{"compound": "CsNd2Ag3Te5", "space_group": "Cmcm", "method": "r2SCAN+rVV10", "minimum Ag–Te interatomic distance [Å]": 2.78, "minimum Nd–Te interatomic distance [Å]": 3.13, "minimum Cs–Te interatomic distance [Å]": 3.79}